DFT results

* AcCd3P3 (P6_3/mmc): r2SCAN+rVV10 calculated energy band gap 0.82 eV
* Mn2Fe7 (P-3m1): DFT-HSE06 calculated energy band gap 0.00 eV
* ScPd2Cd (Fm-3m): DFT-r2SCAN calculated energy band gap 0.00 eV
* BaMgZn2Si2 (P-3m1): DFT-HSE06 calculated energy band gap 0.00 eV